First-principles data

amorphous Al₂O₃ with 7.2×10¹⁴ OH/cm², reaction O-[C3H7Cl2Si]* + MoCl5 → O-MoCl4* + [C3H7Cl2Si]Cl at a full inhibitor layer of trichloro(propyl)silane (bound by Si(nPr)Cl3 + H* → SiC3H7Cl2* + HCl; 2.7 per nm²), 1.11 nm² cell by r2SCAN+rVV10 (remark: not checked against measurements; one patch of a glass that a learned potential made; the slab has a lower form) => E_TS relative to the separated reactants 0.80 eV, activation barrier relative to the adsorbed state 1.63 eV, final-state energy with products adsorbed, relative to reactants at infinite separation -0.28 eV, reaction energy including product desorption, relative to the separated reactants -0.15 eV
amorphous SiO₂ with 4.1×10¹⁴ OH/cm², reaction [C6H4N3]* + Ru(tmm)(CO)3 → [C6H4N3]Ru(tmm)(CO)2* + CO (Ru(tmm)(CO)3 = tricarbonyl(trimethylenemethane)ruthenium) at a full inhibitor layer of benzotriazole (bound by benzotriazole + OH* → C6H4N3* + H2O; 2.1 per nm²), 1.45 nm² cell by optB88-vdW//r2SCAN+rVV10 (remark: not checked against measurements; from a constrained structure, not a true saddle; one patch of a glass that a learned potential made; the slab has a lower form; the true top may be higher) => E_TS relative to the separated reactants 0.15 eV, activation barrier relative to the adsorbed state 1.20 eV
bare (0001) face of ruthenium, reaction HfCpCl3 → C5H4Cl3Hf* + H* (by C-H scission; HfCpCl3 = trichloro(cyclopentadienyl)hafnium) at a full inhibitor layer of acetic acid (bound by AcOH → C2H3O2* + ½ H2; 7.6 per nm²), 1.57 nm² cell by rev-vdW-DF2//r2SCAN+rVV10 (remark: not checked against measurements; a surface atom is drawn up, over an unknown barrier; from a constrained structure, not a true saddle; the inhibitors move aside, over an unknown barrier) => E_TS relative to the separated reactants 6.27 eV, activation barrier relative to the adsorbed state 6.64 eV, ΔE_TS, inhibited minus uninhibited surface, each at its best site 8.24 eV
amorphous HfO₂ with 6.7×10¹⁴ OH/cm², reaction O-H* + HfCp2Me2 → O-Hf(C5H5)Me2* + CpH (HfCp2Me2 = bis(cyclopentadienyl)dimethylhafnium) at a full inhibitor layer of bis(dimethylamino)dimethylsilane (bound by SiMe2(NMe2)2 + H* → SiC4H12N* + C2H7N; 1.7 per nm²), 1.19 nm² cell by rev-vdW-DF2//r2SCAN+rVV10 (remark: not checked against measurements; from a constrained structure, not a true saddle; includes a rearrangement of the surface; one patch of a glass that a learned potential made; the true top may be higher) => E_TS relative to the separated reactants 2.12 eV, activation barrier relative to the adsorbed state 2.64 eV, ΔE_TS, inhibited minus uninhibited surface, each at its best site 1.89 eV
NH₂/NH-terminated amorphous Si₃N₄ (4.3 NH₂/nm², 4.3 NH/nm²), reaction N-H* + MoO2(acac)2 → N-MoO2(acac)* + Hacac (MoO2(acac)2 = bis(acetylacetonato)dioxomolybdenum) at a full inhibitor layer of acetic acid (bound by AcOH + NH2* → C2H3O2* + NH3; 4.3 per nm²), less one molecule per cell,, 1.16 nm² cell by rev-vdW-DF2//r2SCAN+rVV10 (remark: not checked against measurements; its edge-sharing tetrahedra may be unusually reactive; one patch of a glass that a learned potential made; the slab has a lower form) => E_TS relative to the separated reactants 0.67 eV, ΔE_TS, inhibited minus uninhibited surface, each at its best site 1.01 eV, final-state energy with products adsorbed, relative to reactants at infinite separation -0.46 eV, reaction energy including product desorption, relative to the separated reactants 0.05 eV
bare (110) face of tungsten, reaction HfCp2Me2 → Hf(C5H5)2Me* + Me* (HfCp2Me2 = bis(cyclopentadienyl)dimethylhafnium) at a full inhibitor layer of (dimethylamino)trimethylsilane (bound by SiMe3(NMe2) → SiC5H14N* + ½ H2; 2.0 per nm²), 1.48 nm² cell by rev-vdW-DF2//r2SCAN+rVV10 (remark: not checked against measurements; the inhibitors move aside, over an unknown barrier) => E_TS relative to the separated reactants 1.39 eV, activation barrier relative to the adsorbed state 1.96 eV, ΔE_TS, inhibited minus uninhibited surface, each at its best site 3.27 eV
bare (111) face of copper, reaction [C2H5O]* + HfCl4 → Cl* + [C2H5O]HfCl3 at a full inhibitor layer of ethanol (bound by EtOH → C2H5O* + ½ H2; 4.7 per nm²), 1.48 nm² cell by optB88-vdW//r2SCAN+rVV10 (remark: not checked against measurements; a lower path may exist; the top may be a constrained point on the way into the layer) => E_TS relative to the separated reactants -0.15 eV
hydrogen-terminated silicon (111) with one Si-H bond per top-layer atom, etch step (*Si)3Si• + BCl3(g) → (*Si)3SiCl + BCl2(g) (the dangling bond taking Cl from BCl3), 1.15 nm² cell by HSE06-D3(BJ)//r2SCAN+rVV10 with a ωB97M-V cluster correction (remark: r2SCAN+rVV10 missed its lab check on barriers; semilocal DFT tends to lower or remove radicals' barriers) => TS energy relative to isolated reactants 0.83 eV, E(TS) − E(adsorbed products) 0.25 eV
hydrogenated amorphous silicon carbonitride (SiCN:H) with 21% H (modelled as Si46N32C26H28), reaction Si-H + HF → Si-F + H2 of one molecule with one Si-H bond, at one 1.49 Å bond picked as typical, with the attacked Si bonded to H at 1.49, N at 1.81, C at 1.94 and C at 2.13 Å, and the leaving H to 1 Si by rev-vdW-DF2 on r2SCAN+rVV10 geometries (remark: barely checked against measurements; the glass is a bond-switching model; this glass's gap and easiest reactions may be those of defects; probably about 0.2 eV too low, to judge by coupled cluster on molecules) => reaction barrier measured from the free molecule and the empty glass 0.90 eV, reaction barrier measured from the molecule's most stable state beside the bond 1.95 eV
bare (110) face of molybdenum, reaction Mo(C6H6)2 → C12H11Mo* + H* (by C-H scission) at a full inhibitor layer of bis(dimethylamino)dimethylsilane (bound by SiMe2(NMe2)2 → SiC6H17N2* + ½ H2; 2.0 per nm²), 1.54 nm² cell by r2SCAN+rVV10 (remark: not checked against measurements; a structure isn't fully relaxed; an unconfirmed saddle; the inhibitors move aside, over an unknown barrier) => E_TS relative to the separated reactants 1.20 eV, ΔE_TS, inhibited minus uninhibited surface, each at its best site 4.55 eV